Formula, Space group, System, Theory, Remark, γ_surf [J/m²]
SnAgAu2, "P-6m2, No. 187", "(11-20) slab, 8.4 Å film", rev-vdW-DF2, doubtful: it includes the strain energy of another functional's geometry, 0.60